crystal, functional, minimum atom–atom distance between film and substrate [Å], interfacial dipole shift [eV]
YPd₃ (100) (Pm-3m) on top of MgSb₂O₆ (100) (P4₂/mnm), r2SCAN+rVV10, 2.15, -2.72